Calculated properties

a-In-Ga-O (cation ratio In:Ga = 1:5), O atom (neighbours Ga at 1.82 Å (which has 4 O), In at 2.12 Å (6 O), In at 2.20 Å (6 O)), no defects, quench #7, broadening = 1 eV, energy calibrated to expt. ZnO peak; r2SCAN with a full core hole (remark: not checked against measurements; a learned potential made the glass); peak absorption cross section at the oxygen K edge (1st peak out of 4): 1.14 Mb; O K-edge absorption cross section at the 2nd of 4 peaks: 0.96 Mb; maximum cross-section of the 3rd of 4 peaks in the O K-edge absorption spectrum: 0.73 Mb; O K-edge NEXAFS peak height (absolute cross section, 4th of 4 peaks): 0.43 Mb
amorphous In-Zn oxide (In:Zn = 2:1), O atom (neighbours In at 2.08 Å (which has 5 O), In at 2.08 Å (5 O), In at 2.18 Å (6 O)), defect-free, quenched sample 4, 1 eV broadening, energy scale calibrated to ZnO's measured peak; LAK with a full core hole on r2SCAN geometries (remark: not checked against measurements; a learned potential made the glass); peak absorption cross section at the oxygen K edge (1st peak out of 3): 0.84 Mb; O K-edge absorption cross section at the 2nd of 3 peaks: 0.78 Mb; maximum cross-section of the 3rd of 3 peaks in the O K-edge absorption spectrum: 0.41 Mb
a-In-Zn-O (cation ratio In:Zn = 1:2), O atom (of a hydroxyl; neighbours In at 2.17 Å (which has 5 O), In at 2.33 Å (6 O), In at 2.34 Å (5 O); H at 0.970 Å; 0.97 Å from the defect) at interstitial H (charge +1; as a hydroxyl; nearest metals In at 2.5 Å, In at 2.5 Å, In at 2.6 Å, In at 2.7 Å and In at 3.5 Å), broadening width 1 eV, energies corrected to reproduce the experimental peak in ZnO; LAK with a full core hole on r2SCAN geometries (remark: not checked against measurements; a learned potential made the glass; includes a lasting rearrangement of the glass); peak absorption cross section at the oxygen K edge (1st peak out of 2): 1.26 Mb; O K-edge absorption cross section at the 2nd of 2 peaks: 0.76 Mb
amorphous indium gallium zinc oxide with an atomic ratio of In:Ga:Zn = 2:1:2, O atom (neighbours Ga at 1.89 Å (which has 4 O), Zn at 1.97 Å (4 O), Zn at 2.01 Å (4 O), In at 2.25 Å (6 O); 3.89 Å from the defect) at an O vacancy (charge +2; the missing O was bonded to 1 In, 1 Ga and 1 Zn; nearest metals Zn at 2.7 Å, Zn at 2.7 Å, Ga at 2.8 Å, In at 3.1 Å and Ga at 3.6 Å), broadening width 1 eV, energies corrected to reproduce the experimental peak in ZnO; LAK with a full core hole on r2SCAN geometries (remark: not checked against measurements; a learned potential made the glass; includes a lasting rearrangement of the glass); peak absorption cross section at the oxygen K edge (1st peak out of 2): 1.00 Mb; O K-edge absorption cross section at the 2nd of 2 peaks: 0.86 Mb
amorphous Ga-Zn oxide (Ga:Zn = 1:1), O atom (of a hydroxyl; neighbours Zn at 1.95 Å (which has 4 O), Zn at 1.95 Å (4 O), Zn at 2.35 Å (4 O); H at 0.970 Å; 0.97 Å from the defect) at interstitial H (charge +1; as a hydroxyl; nearest metals Zn at 2.3 Å, Zn at 2.4 Å, Zn at 2.5 Å, Zn at 2.8 Å and Zn at 3.2 Å), 1 eV broadening, energy scale calibrated to ZnO's measured peak; LAK with a full core hole on r2SCAN geometries (remark: not checked against measurements; a learned potential made the glass); peak absorption cross section at the oxygen K edge (1st peak out of 2): 1.41 Mb; O K-edge absorption cross section at the 2nd of 2 peaks: 0.48 Mb
a-In-Zn-O (cation ratio In:Zn = 5:1), O atom (neighbours In at 2.10 Å (which has 5 O), In at 2.13 Å (6 O), Zn at 2.14 Å (5 O), In at 2.18 Å (5 O)), no defects, quench #7, broadening = 1 eV, energy calibrated to expt. ZnO peak; r2SCAN with a full core hole (remark: not checked against measurements; a learned potential made the glass); peak absorption cross section at the oxygen K edge (1st peak out of 4): 0.94 Mb; O K-edge absorption cross section at the 2nd of 4 peaks: 0.83 Mb; maximum cross-section of the 3rd of 4 peaks in the O K-edge absorption spectrum: 0.73 Mb; O K-edge NEXAFS peak height (absolute cross section, 4th of 4 peaks): 0.46 Mb
a-Ga-Zn-O (cation ratio Ga:Zn = 1:5), O atom (neighbours Zn at 1.88 Å (which has 4 O), Zn at 1.90 Å (4 O), Zn at 1.90 Å (4 O)), no defects, quench #5, broadening = 1 eV, energy calibrated to expt. ZnO peak; r2SCAN with half a core hole (remark: not checked against measurements; a learned potential made the glass); peak absorption cross section at the oxygen K edge (1st peak out of 3): 0.89 Mb; O K-edge absorption cross section at the 2nd of 3 peaks: 0.95 Mb; maximum cross-section of the 3rd of 3 peaks in the O K-edge absorption spectrum: 0.54 Mb
amorphous In-Zn oxide (In:Zn = 1:3), O atom (neighbours Zn at 1.92 Å (which has 4 O), Zn at 1.93 Å (4 O), In at 2.06 Å (5 O), Zn at 2.32 Å (4 O); 3.52 Å from the defect) at an O vacancy (charge +2; the missing O was bonded to 2 In and 1 Zn; nearest metals In at 2.4 Å, In at 2.4 Å, Zn at 2.7 Å, Zn at 3.0 Å and Zn at 3.4 Å), 1 eV broadening, energy scale calibrated to ZnO's measured peak; LAK with a full core hole on r2SCAN geometries (remark: not checked against measurements; a learned potential made the glass); peak absorption cross section at the oxygen K edge (1st peak out of 3): 0.91 Mb; O K-edge absorption cross section at the 2nd of 3 peaks: 0.82 Mb; maximum cross-section of the 3rd of 3 peaks in the O K-edge absorption spectrum: 0.56 Mb